With r²SCAN, we obtain for Si-site Sb at the commensurate B20 CoSi(001)/TiN(111) heterointerface, Ti-terminated on the TiN side (one solute atom per 1.15 nm², matched at 6:15 surface cells, rotated by 0°, TiN strained by 1.5% and -2.4%) (remark: not checked against measurements; an idealized interface, with no sites tried inside the TiN; the host has moments that may be an artifact; the interface was relaxed in a higher electronic state; the conductor would break within itself first) a free-surface segregation energy from a substitutional site in bulk CoSi (negative if bound) (solute on the CoSi fracture surface) of -3.09 eV. Calculations on Cl substituting for Si at the coincidence interface of B20 CoSi(001) with Ta-terminated WC-type TaN(0001) (one solute atom per 1.54 nm², matched at 8:21 surface cells, rotated by 0°, TaN strained by -0.5% and -1.5%) with r²SCAN (remark: not checked against measurements; an idealized interface, with no sites tried inside the TaN; the host has moments that may be an artifact; the interface was relaxed in a higher electronic state; the conductor would break within itself first) yield a free-surface segregation energy from a substitutional site in bulk CoSi (negative if bound) (solute on the TaN fracture surface) of -5.94 eV.